## reduced-density amorphous InGaZnO$_{4}$ (ρ = 5.24 g cm⁻³), 9 O atoms (those within 4 Å of the defect) at interstitial H (charge -1; as H on metal; nearest metals Zn at 1.7 Å, Zn at 1.8 Å, Zn at 3.5 Å, Ga at 3.6 Å and In at 3.7 Å)
r2SCAN results
remark: not checked against measurements; a learned potential made the glass; usually not the lowest form at this charge; includes a lasting rearrangement of the glass; without the cell's charged background, about 0.2 eV higher per unit of positive charge
mean initial-state O 1s core-level shift (CLS) in binding energy vs. the same atoms without the defect: -0.26 eV